Simulation summary

RbLi2CrO4 (space group I-42m), spins alternating (001) planes by vdW-DF-cx (remark: doubtful: the gap is so narrow that the bands may be crossed or inverted) -> computed bandgap energy 0.1 eV
BaZnHgGa₂ (space group Imm2) by HSE06 -> computed bandgap energy 0.0 eV
Sr4Hf3TiO11 (space group Pm) by AM05 -> computed bandgap energy 0.0 eV
TlBiCl₆ (space group R3̄m) by evGW@r2SCAN -> computed bandgap energy 3.7 eV